Simulation summary

1. KLiZnSe2 (I-4m2): DFT-LDA calculated Eg (direct) 1.671 eV